{"compound": "LaCu4In8", "space_group": "I4/mmm", "method": "r²SCAN", "quadrupole coupling size (Cu) [MHz]": 7.92, "highest NQR line (Cu) [MHz]": 4.17}
{"compound": "TiVAl", "space_group": "C2/m", "method": "r²SCAN", "quadrupole coupling size (V) [MHz]": 2.94, "highest NQR line (V) [MHz]": 0.595, "field gradient Vzz (Al) [×10²¹ V/m²]": 1.05, "field gradient's asymmetry (Al)": 0.79, "quadrupole coupling size (Al) [MHz]": 3.73, "highest NQR line (Al) [MHz]": 1.02}
{"compound": "CuAm₃GeS₇", "space_group": "P6₃", "method": "r²SCAN", "quadrupole coupling size (Ge) [MHz]": 13.2, "highest NQR line (Ge) [MHz]": 2.20}
{"compound": "CaFeZrNbO₇", "space_group": "C2/c", "method": "r2SCAN+U", "quadrupole coupling size (Zr) [MHz]": 28.1, "highest NQR line (Zr) [MHz]": 8.40, "field gradient Vzz (Nb) [×10²¹ V/m²]": 5.46, "field gradient's asymmetry (Nb)": 0.74, "quadrupole coupling size (Nb) [MHz]": 42.3, "highest NQR line (Nb) [MHz]": 6.72}
{"compound": "CsAcMnS₄", "space_group": "P2₁/m", "method": "r2SCAN+rVV10", "quadrupole coupling size (Mn) [MHz]": 35.0, "highest NQR line (Mn) [MHz]": 9.37, "field gradient Vzz (Ac) [×10²¹ V/m²]": 14.6, "field gradient's asymmetry (Ac)": 0.87}
{"compound": "ScMgRh4Ga2", "space_group": "P4/mmm", "method": "r²SCAN", "quadrupole coupling size (Mg) [MHz]": 0.233, "highest NQR line (Mg) [MHz]": 0.070, "field gradient Vzz (Rh) [×10²¹ V/m²]": -1.77, "field gradient's asymmetry (Rh)": 0.39}
{"compound": "Ca₂Ni₃GaGe₄", "space_group": "P4̄m2", "method": "r²SCAN", "quadrupole coupling size (Ga) [MHz]": 10.5, "highest NQR line (Ga) [MHz]": 5.27}
{"compound": "MnHfTiO₆", "space_group": "P4₂nm", "method": "r2SCAN+U", "quadrupole coupling size (Hf) [MHz]": 1339, "highest NQR line (Hf) [MHz]": 271, "field gradient Vzz (Ti) [×10²¹ V/m²]": -1.99, "field gradient's asymmetry (Ti)": 0.69, "quadrupole coupling size (Ti) [MHz]": 11.9, "highest NQR line (Ti) [MHz]": 2.42}